Calculated properties

crystal	symmetry	case	method	highest spin magnetic moment among all atomic sites [Bohr magnetons]
rhombohedral CuCrS₂(112̄0) surface	R3m	film 6.9 angstroms in thickness	DFT-r2SCAN	3.085